Computed values

DFT-PBEsol run on Ba2ZrTiO6 [Fm-3m] finished: V/N = 13 Å³ per atom
DFT (LDA) run on AlB3N2As2 [Pmm2] (remark: doubtful: it includes the strain energy of another functional's geometry) finished: ΔHf = -0.1 eV/atom
PET-OMat-S (machine-learned potential) run on purple gold (AuAl2), fixed AuGa2 cell finished: isotropic shear modulus μ (Hill approximation) = 7.48 GPa, Hill-averaged Young's modulus = 21.71 GPa, single-crystal elastic constant C11 = 77.84 GPa, single-crystal elastic constant C12 = 73.45 GPa, single-crystal elastic constant C44 = 15.89 GPa, Poisson's ratio (Hill) = 0.452
PET-MAD-S 1.6 (machine-learned potential) run on HfVN2 [P-6m2] finished: ΔHf = -1.5 eV/atom